| Compound | Case | Functional | Remark | q(EF = E_VBM), a-InGaZn4O7 [e] | Thermodynamically stable charge state for EF at the a-InGaZn4O7 CBM [e] |
|---|---|---|---|---|---|
| O_i near the a-HfO2/a-InGaZn4O7 interface | d = 1.9 Å from interface 1 into a-HfO2, first shell: 2 Hf / 1 O (charge +2), 4 Hf (charge -2) | TASK | one site in one model; shallow levels aren't counted | 1 | -2 |
| V_O + 2 H near the a-Al2O3/a-InGaZn4O7 interface | at a depth of 0.1 Å in amorphous Al2O3 from interface 1 | HISS | one site in one model; shallow levels aren't counted; the passivant doesn't stay bonded at the defect | 4 | 2 |